Calculated properties

When the band of the Si-O stretch of OH bonded to Hf and Si (mixed with the torsion of OH bonded to Si; 2 modes per cell) at the reacting site before the step Hf-O-H* + ZnEt2 → Hf-O-ZnEt* + C2H6 (earlier: HfCl4 binds at O-H and loses Cl as HCl, then H2O replaces the grafted group's Cl with OH, releasing HCl (three times)) on Q³ α-cristobalite SiO₂(101) surface (4.9 SiOH nm⁻²) (cell area 1.6 nm²) is calculated with r²SCAN+rVV10 (remark: not checked against measurements), the infrared intensity (per cell, field normal to the surface) is 32 km/mol.